| formula | space group | case | method | calculated E$_g$ [eV] |
|---|---|---|---|---|
| cubic Ti$_4$Fe$_3$RuAl$_8$ | P$\bar{4}$3m | - | ωB97X | 4.49 |
| monoclinic Sn$_2$Ge$_2$STe$_3$ | Pm | - | HSE06 | 0.83 |
| cubic HfCrRuAl (110) | F$\bar{4}$3m | slab thickness = 11.0 Å | r2SCAN+SOC | 0.00 |
| orthorhombic Cu$_2$CdGeS$_2$Se$_2$ | Fmm2 | - | SCAN0 | 2.12 |